{"compound": "cubic PuAl₃", "system": "+4.5% biaxial strain parallel to (001)", "method": "HSE06", "remark": "doubtful: the cells may be in different spin or electronic states, so their differences needn't come from the stated change", "D(E) averaged from about 0.4 eV below to about 0.4 eV above E_F [states/eV per atom]": 0.329}
{"compound": "Ta₄CrW₃N₄", "space_group": "I4mm, #107", "system": "+1.5% biaxial strain parallel to (001)", "method": "HISS", "D(E) averaged from about 0.4 eV below to about 0.4 eV above E_F [states/eV per atom]": 0.228, "elastic strain energy [meV/atom]": 12.01, "mean in-plane stress (negative in compression) [GPa]": 10.76}
{"compound": "AgCd₅", "space_group": "I4/mcm, #140", "method": "LDA", "D(E) averaged from about 0.4 eV below to about 0.4 eV above E_F [states/eV per atom]": 0.319}
{"compound": "Ag2Sb2MnSe6", "space_group": "C2/m", "system": "on the lattice of Ag2Sb2MnS6", "method": "PBEsol", "D(E) averaged from about 0.4 eV below to about 0.4 eV above E_F [states/eV per atom]": 0.355, "spin polarization around the Fermi energy [%]": 23.24, "Voigt–Reuss–Hill shear modulus [GPa]": 26.89, "polycrystalline Young's modulus (Hill) [GPa]": 73.65, "max. atomic spin moment m_s [μ_B]": 3.229, "polycrystalline Poisson's ratio ν (Hill average)": 0.369}
{"compound": "Cs4Hg4Tl4BiSb3", "space_group": "R3m", "method": "PBEsol", "remark": "doubtful: the cell's symmetry or starting geometry may have kept it from a lower structure", "D(E) averaged from about 0.4 eV below to about 0.4 eV above E_F [states/eV per atom]": 0.519}
{"compound": "yttrium disilicide", "space_group": "C2/c, #15", "system": "lattice fixed to that of NpSi₂", "method": "PBEsol", "D(E) averaged from about 0.4 eV below to about 0.4 eV above E_F [states/eV per atom]": 0.438}
{"compound": "CoAuCu₄Sn₆", "space_group": "P3̄m1, #164", "system": "pressurized to 10 GPa", "method": "r²SCAN", "D(E) averaged from about 0.4 eV below to about 0.4 eV above E_F [states/eV per atom]": 0.359}
{"compound": "Rh₂ZnNiBi₈", "space_group": "I4/mmm, #139", "method": "LDA", "D(E) averaged from about 0.4 eV below to about 0.4 eV above E_F [states/eV per atom]": 0.387}
{"compound": "La₂Pt₈NiPd", "space_group": "P6₃/mmc, #194", "method": "SCAN+rVV10", "D(E) averaged from about 0.4 eV below to about 0.4 eV above E_F [states/eV per atom]": 0.688}
{"compound": "Sc4CSeS2", "space_group": "P-1", "method": "PBEsol", "D(E) averaged from about 0.4 eV below to about 0.4 eV above E_F [states/eV per atom]": 0.322}
{"compound": "MgLaZn2In", "space_group": "C2", "method": "r²SCAN", "D(E) averaged from about 0.4 eV below to about 0.4 eV above E_F [states/eV per atom]": 0.502}
{"compound": "Ta₂Cr₂AlC₃", "space_group": "P6₃/mmc, #194", "system": "+0.5% biaxial strain parallel to (0001)", "method": "r²SCAN", "D(E) averaged from about 0.4 eV below to about 0.4 eV above E_F [states/eV per atom]": 0.237, "spin polarization around the Fermi energy [%]": -2.31, "max. atomic spin moment m_s [μ_B]": 1.722}
{"compound": "ScZr3Co8", "space_group": "R3m", "method": "LAK", "D(E) averaged from about 0.4 eV below to about 0.4 eV above E_F [states/eV per atom]": 1.201}
{"compound": "YW₄Cu₃O₁₂", "space_group": "Im3̄, #204", "system": "lattice fixed to that of YCr₄Cu₃O₁₂", "method": "HSE06", "D(E) averaged from about 0.4 eV below to about 0.4 eV above E_F [states/eV per atom]": 0.269}
{"compound": "CsCuF₃", "space_group": "P4/mbm, #127", "method": "LDA", "D(E) averaged from about 0.4 eV below to about 0.4 eV above E_F [states/eV per atom]": 0.241, "max. atomic spin moment m_s [μ_B]": 0.000}
{"compound": "Cu₃Co₄Ni₅", "space_group": "Pmm2, #25", "system": "pressurized to 5 GPa", "method": "AM05", "D(E) averaged from about 0.4 eV below to about 0.4 eV above E_F [states/eV per atom]": 1.342, "spin polarization around the Fermi energy [%]": -62.89, "max. atomic spin moment m_s [μ_B]": 1.646}